First-principles data

compound & symmetry & system & method & result \\
\hline
PuS & Pm-3m & - & DFT-PBEsol & density of states within about 0.2 eV of the Fermi energy 1.923 states/eV per atom; Fermi velocity averaged over the Fermi surface 1.125 10⁵ m/s; electron spin polarization in an energy window around E$_{F}$ 88.52 %; isotropic shear modulus μ (Hill approximation) 51.92 GPa; VRH Young's modulus 132.5 GPa; elastic stiffness constant C$_{11}$ 168.7 GPa \\
Hg$_{2}$SnS$_{2}$Te & P3m1 & - & WC & density of states within about 0.2 eV of the Fermi energy 0.267 states/eV per atom \\
Zr5FeZn4 & P4/mmm & - & DFT (LDA) & density of states within about 0.2 eV of the Fermi energy 0.495 states/eV per atom; electron spin polarization in an energy window around E$_{F}$ 10.87 %; isotropic shear modulus μ (Hill approximation) 24.89 GPa; VRH Young's modulus 70.31 GPa; elastic stiffness constant C$_{11}$ 180.2 GPa; elastic stiffness constant C$_{12}$ 112.1 GPa \\
PtCu3 & Pm-3m & +2% biaxial strain in the (110) plane, other dimensions held & TM & density of states within about 0.2 eV of the Fermi energy 0.464 states/eV per atom \\
PtRhNiAl$_{3}$ & P4mm & -2.4% uniaxial strain along [110] & DFT-HSE06 & density of states within about 0.2 eV of the Fermi energy 0.235 states/eV per atom; E$_{strain}$ 4.332 meV atom⁻¹; uniaxial stress (+ tensile, − compressive) -4.127 GPa \\
CeSF & P4/nmm & - & LDA (VWN) & density of states within about 0.2 eV of the Fermi energy 2.905 states/eV per atom; electron spin polarization in an energy window around E$_{F}$ 95.80 %; maximum atom-resolved spin moment 0.860 Bohr magnetons \\
Ti$_{2}$RuCoSb$_{2}$ & R3m & on the lattice of Ti2FeCoSb2 & DFT-r2SCAN & density of states within about 0.2 eV of the Fermi energy 0.871 states/eV per atom \\
InB$_{3}$N$_{2}$P$_{2}$ & Pm & - & DFT-HSE06 & density of states within about 0.2 eV of the Fermi energy 0.117 states/eV per atom \\
MoSnS$_{2}$Se$_{2}$ & C2/m & - & DFT-HSE06 & density of states within about 0.2 eV of the Fermi energy 0.306 states/eV per atom \\
Ti$_{3}$Mo$_{4}$ & I4/mmm & - & HSEsol & density of states within about 0.2 eV of the Fermi energy 0.737 states/eV per atom \\
Ni$_{5}$CuIn$_{2}$ & R-3m & - & DFT-PBEsol & density of states within about 0.2 eV of the Fermi energy 0.675 states/eV per atom \\
Co$_{2}$NiAl$_{5}$ & R-3m & at 3 GPa & DFT-PBEsol & density of states within about 0.2 eV of the Fermi energy 0.822 states/eV per atom; electron spin polarization in an energy window around E$_{F}$ -46.67 %; maximum atom-resolved spin moment 1.220 Bohr magnetons \\